First-principles data

- Ni at the Σ5 (001) twist boundary in body-centred cubic Mo, areal solute density 1/0.99 nm⁻²: PBEsol (remark: the same calculation in r2SCAN missed its lab check) segregation energy at the most stable site, relative to a substitutional site in bulk Mo (negative = favorable segregation) -1.19 eV